r2SCAN+D3(BJ)-ATM run on Bi3InSe6 in Cmc21 finished: cell volume per atom = 29 Å^3/atom
BLYP run on Al5Co2Cu2Ir in C2/m, (010) slab, 4.0 Å film (remark: doubtful: it includes the strain energy of another functional's geometry) finished: γ_surf = 1.3 J/m2
DFT-r2SCAN run on PdRh4Ti5 in P4/mmm, Mg on the Ti site (MgTi) (site 1 of 3), 1 in 20 finished: unit-cell edge length a = 2.955 angstrom, c lattice constant = 17.06 angstrom, average of the 12 shortest interatomic distances from the doping site = 2.798 angstrom, change in average atomic volume = -0.026 %
DFT-r2SCAN run on UBC (uranium boron carbide) in Cmcm, (100) slab, 7.2 Å film finished: density of states within about 0.2 eV of the Fermi energy = 1.236 states/eV per atom
DFT-r2SCAN run on CaGa2Pt in Cmcm, (001) slab, 6.9 Å film finished: nearest-neighbor distance averaged over all atoms = 2.601 angstrom, film thickness measured between the outermost atomic centers = 5.912 angstrom, shortest interatomic distance = 2.508 angstrom
r2SCAN+D3(BJ) run on BrCs5H4 in C2/m finished: cell volume per atom = 35 Å^3/atom
mBEEF run on CLa6Sb2 in Fm-3m finished: calculated energy gap = 0.0 eV
DFT-HSE06 run on pyrite-type cadmium peroxide, neutral Cd vacancy (VCd), 24-atom cell (remark: doubtful) finished: net spin magnetisation per cell = 0.250 μ_B, largest on-site spin moment = 0.050 μ_B
DFT-HSE06 run on Cu2Hf3PtZn3 in P31m, neutral antisite Pt on the Zn sublattice (PtZn), 27-atom cell finished: density of states within about 0.4 eV of the Fermi energy = 0.543 states/eV per atom
DFT-HSE06 run on CuMnRbS2 in I-4m2 finished: cell volume per atom = 22 Å^3/atom
SCAN0 run on Mg2O8STe in P-4m2 finished: median optical transition energy = 14.52 eV
DFT-r2SCAN run on Au4BaSn2Sr3 in C2 finished: formation energy per atom = -0.8 eV atom⁻¹
DFT-r2SCAN run on F2Sr2Te2Zn in P-4m2, Co on the Zn site (CoZn), 1 in 4 (remark: doubtful) finished: ΔE_sub = 1.2 eV
DFT-PBEsol run on Fe3N2 in Pnma finished: lowest q = 0 optical phonon frequency ν_opt (minus sign if imaginary) = 90.70 1/cm
BEEF-vdW run on BaAu11Zn in C2/m (remark: doubtful: it includes the strain energy of another functional's geometry) finished: formation energy per atom = -0.2 eV atom⁻¹
DFT-PBEsol run on Hf2SiAsTe2, sheet (remark: doubtful) finished: density of states within about 0.4 eV of the Fermi energy = 0.252 states/eV per atom
DFT-HSE06 run on chalcopyrite Sb2SiZn, As on the Sb site (AsSb), 1 in 32 finished: calculated width of the largest electronic gap close to EF = 1.113 eV, calculated energy gap between occupied and unoccupied states = 1.113 eV
r2SCAN+SOC run on Zr2PtPdCu2In2 in P-4m2, neutral In-on-Pd antisite, 32-atom cell, from the pure elements (remark: doubtful: it includes the strain energy of another functional's geometry) finished: energy of formation = 2.0 eV
DFT-HSE06 run on Pb4Se2Sn3Te5 in Cm, Na on the Pb site (NaPb) (site 4 of 4), 1 in 12 (remark: doubtful: it includes the strain energy of another functional's geometry) finished: ΔE_sub = -0.7 eV
DFT-r2SCAN run on Hf3S8Zr, Se on the S site (SeS) (next to 2 Hf and 1 Zr) in a sheet, 1 in 24 finished: electron affinity (EA) = 5.1 eV
DFT-PBEsol run on CdPb5Se6 in C2/m, (010) slab, 19.1 Å film finished: γ_surf = 0.4 J/m2
DFT-HSE06 run on HgPSb in P3m1, (11-20) slab, 3.8 Å film finished: calculated energy gap = 1.0 eV
DFT-r2SCAN run on ZrTe in P-6m2, P substituting for Te, 1 in 18 finished: unit-cell edge length a = 3.794 angstrom, c lattice constant = 3.847 angstrom, average of the 6 shortest interatomic distances from the doping site = 2.761 angstrom, change in average atomic volume = -1.138 %
DFT-HSE06 run on MgCu2O3 in Pmmn, Na substituting for Cu, 12.5% Na finished: density of states within about 0.4 eV of the Fermi energy = 0.142 states/eV per atom